Crystal  Symmetry  Theory  Result
triclinic Fe2 Li3 O6 Ti1  P1̄, no. 2  r2SCAN+U  hole mass (at 22° from the normal to the ab plane) 38 m_e
ZrSeS  P21/m  r2SCAN+rVV10  hole mass (along c) 0.31 m_e; hole mass (along b) 2.1 m_e; hole mass (along a) 2.4 m_e
monoclinic Br6 In1 K5  C2/m, no. 12  r2SCAN+rVV10  hole mass (at 8° from [101]) 2.8 m_e; hole mass (at 7° from [10−1]) 8.1 m_e; hole mass (along b) 21 m_e
rhombohedral K3 Se8 U1 Y3  R3̄m, no. 166  r2SCAN+rVV10  hole mass (in the ab plane) 8.8 m_e
HfZrO4  Cmmm  DFT (r2SCAN)  hole mass (along a) 1.9 m_e; hole mass (along b) 2.0 m_e; hole mass (along c) 2.2 m_e
orthorhombic gold(I) sulfide (Au₂S)  Cmcm, no. 63  DFT (r2SCAN)  hole mass (along a) 0.39 m_e; hole mass (along b) 0.84 m_e; hole mass (along c) 3.1 m_e
Tl2YUSe4  P2/m  r2SCAN+rVV10  hole mass (along b) 0.29 m_e
tetragonal As1 Ba1 Be1 H1  P4/nmm, no. 129  DFT (r2SCAN)  hole mass (in the ab plane) 0.57 m_e; hole mass (along c) 21 m_e
monoclinic C1 Li2 Mn1 O7 S1  P2₁/m, no. 11  r2SCAN+U  hole mass (at 5° from c) 18 m_e
triclinic Ag1 Cl6 I1 V1  P1, no. 1  r2SCAN+rVV10  hole mass (at 11° from [1−1−1]) 1.9 m_e; hole mass (at 13° from [101]) 6.4 m_e; hole mass (at 18° from the normal to the ac plane) 18 m_e
triclinic B2 Fe1 O6 Sn1  P1̄, no. 2  r2SCAN+U  hole mass (at 9° from a) 24 m_e; hole mass (at 9° from [111]) 31 m_e
monoclinic Br2 I4 Rb2 Th1  C2/m, no. 12  r2SCAN+rVV10  hole mass (along b) 0.69 m_e; hole mass (along c) 1.1 m_e; hole mass (normal to the bc plane) 18 m_e
monoclinic Ba4 Cu1 In1 S6  P2₁/c, no. 14  r2SCAN+rVV10  hole mass (at 21° from [101]) 2.5 m_e; hole mass (along b) 3.9 m_e; hole mass (at 17° from [10−1]) 35 m_e
trigonal H2 Mg5 O6  P3̄m1, no. 164  r2SCAN+rVV10  hole mass (in the ab plane) 1.9 m_e
triclinic F2 Fe1 Li3 O8 P2 V1  P1̄, no. 2  r2SCAN+U  hole mass (at 19° from [10−1]) 46 m_e
monoclinic C₂H₇BaO₈P  P2₁/c, no. 14  r2SCAN+rVV10  hole mass (at 23° from [101]) 3.0 m_e; hole mass (at 17° from [10−1]) 7.8 m_e
trigonal Mg1 Te5 Zn4  P3m1, no. 156  r2SCAN+rVV10  hole mass (in the ab plane) 0.64 m_e
rhombohedral Cl6 Cu2 K1 Tl1  R3̄, no. 148  r2SCAN+rVV10  hole mass (in the ab plane) 4.0 m_e
triclinic F10 H1 P1 Pb2  P1̄, no. 2  r2SCAN+rVV10  hole mass (at 7° from [110]) 2.4 m_e; hole mass (at 15° from [1−10]) 3.4 m_e; hole mass (at 8° from c) 9.6 m_e
rhombohedral F6 Li1 Pb1 Rb2  R3̄m, no. 166  DFT (r2SCAN)  hole mass (in the ab plane) 23 m_e
trigonal H2 Hf1 O6 P2  P3̄, no. 147  r2SCAN+rVV10  hole mass (in the ab plane) 2.5 m_e; hole mass (along c) 8.6 m_e
BaYOsO6  P312  DFT (r2SCAN)  hole mass (in the ab plane) 8.6 m_e; hole mass (along c) 4.9 m_e
monoclinic Ag1 F6 Rb1 Tl1  C2, no. 5  DFT (r2SCAN)  hole mass (at 5° from a) 7.4 m_e
Cs3KMo2S8  P-3m1  r2SCAN+rVV10  hole mass (in the ab plane) 1.9 m_e; hole mass (along c) 6.0 m_e